With PBEsol ΔSCF on r2SCAN geometries, we obtain for the complex formed by Ti incorporated on the Hf sublattice and Zr incorporated on the Hf sublattice in monoclinic HfO2 (space group No. 14) (charge 0, atom: Zr with 7 O at 2.05 to 2.26 Å, part of the defect) (remark: such values missed their lab check, which had only other elements) a Zr 3d binding energy minus that of zirconium substituting for hafnium in charge state 0 of 0.05 eV.

Calculations on the complex formed by La incorporated on the Zr sublattice and H at an interstitial site in ordered Hf0.5Zr0.5O2 (space group No. 7) (polar orthorhombic phase, Hf and Zr in alternate (001) planes, charge -2, atom: Zr with 7 O at 2.10 to 2.34 Å and 1 H at 2.12 Å, 2.1 Å from the defect) with HSE06 ΔSCF on r2SCAN geometries (remark: such values missed their lab check, which had only other elements) yield a Zr 3d core-level shift relative to the perfect crystal of -0.41 eV.

With PBEsol ΔSCF on HSE06 geometries, we obtain for a Zr atom (bonded to 1 H at 2.00 Å and 6 O at 2.05 to 2.21 Å; bonded to the added H; 1.6 Å into the orthorhombic Hf0.5Zr0.5O2 from the interface) at an O vacancy with added H (charge +1; 0.8 Å into the orthorhombic Hf0.5Zr0.5O2 from the interface) in a stack of orthorhombic Hf0.5Zr0.5O2(100) on amorphous SiO2 (remark: atoms' shifts narrowly missed their lab check; one small model of the interface; the alloy is an ordered stand-in) a Zr 3d chemical shift relative to the same atom in the absence of the defect of 0.48 eV, a Zr 3d binding-energy shift excluding final-state screening, vs. the same atom with no defect of 0.63 eV and a screening part of the defect-induced Zr 3d core-level shift (same atom, with vs. without the defect) of -0.15 eV.

Calculations on a Zr atom (bonded to 7 O at 2.21 to 2.67 Å and 1 Zr at 3.68 Å; 2.0 Å from the defect's centre; 2.4 Å into the amorphous ZrO2 from the interface) at an O vacancy (charge -2; 4.2 Å into the amorphous ZrO2 from the interface) in a stack of amorphous ZrO2 on amorphous Al2O3 with PBEsol ΔSCF on HSE06 geometries (remark: atoms' shifts narrowly missed their lab check; one small model of the interface) yield a Zr 3d chemical shift relative to the same atom in the absence of the defect of -2.06 eV, a Zr 3d binding-energy shift excluding final-state screening, vs. the same atom with no defect of -1.04 eV and a screening part of the defect-induced Zr 3d core-level shift (same atom, with vs. without the defect) of -1.02 eV.

Calculations on the complex formed by Zr incorporated on the La sublattice and an O vacancy in hexagonal La2O3 (charge +1, on the O site with 6 La at 2.73 Å, atom: Zr with 5 O at 2.05 to 2.23 Å, part of the defect) with r2SCAN ΔSCF (remark: such values missed their lab check, which had only other elements; less sure, as charge may have moved towards the hole) yield a Zr 3d binding energy minus that of zirconium substituting for lanthanum in charge state +1 of -0.91 eV and a core-hole screening contribution to the Zr 3d binding-energy shift with respect to substitutional Zr_La with charge +1 of -0.66 eV.

With HSE06 ΔSCF on r2SCAN geometries, we obtain for C on O's site next to Sr on Zr's site in monoclinic ZrO2 (space group P21/c) (charge 0, on the O site with 3 Zr at 2.05 to 2.16 Å, atom: Zr with 6 O at 1.96 to 2.33 Å and 1 C at 2.18 Å, 2.2 Å from the defect) (remark: such values missed their lab check, which had only other elements) a Zr 3d core-level shift relative to the perfect crystal of -0.92 eV.

Calculations on a Zr atom (bonded to 5 O at 1.94 to 2.24 Å and 1 Si at 2.88 Å; 2.0 Å from the defect's centre; 1.3 Å into the amorphous ZrO2 from the interface) at an O vacancy (charge 0; 0.3 Å into the amorphous ZrO2 from the interface) in a stack of amorphous ZrO2 on amorphous SiO2 with r2SCAN ΔSCF on HSE06 geometries (remark: atoms' shifts narrowly missed their lab check; one small model of the interface) yield a Zr 3d chemical shift relative to the same atom in the absence of the defect of -0.30 eV.

With r2SCAN ΔSCF, we obtain for the complex formed by Mg incorporated on the Sc sublattice and Zr incorporated on the Sc sublattice in C-type Sc2O3 (charge 0, on the Sc site with 6 O at 2.12 Å and the Sc site with 6 O at 2.08 to 2.16 Å, atom: Zr with 6 O at 2.05 to 2.15 Å, part of the defect) (remark: such values missed their lab check, which had only other elements) a Zr 3d binding energy minus that of zirconium substituting for scandium in charge state +1 of -0.32 eV, an initial-state component of the Zr 3d XPS chemical shift, referenced to zirconium substituting for scandium in the +1 charge state of -0.32 eV and a core-hole screening contribution to the Zr 3d binding-energy shift with respect to substitutional Zr_Sc with charge +1 of 0.00 eV.

Calculations on Mg on In's site next to Zr on In's site in bixbyite In2O3 (space group Ia-3) (charge 0, on the In site with 6 O at 2.18 Å and the In site with 6 O at 2.13 to 2.23 Å, atom: Zr with 6 O at 2.05 to 2.20 Å, part of the defect) with HSE06 ΔSCF on r2SCAN geometries (remark: such values missed their lab check, which had only other elements) yield a Zr 3d binding energy minus that of zirconium substituting for indium in charge state +1 of -0.44 eV.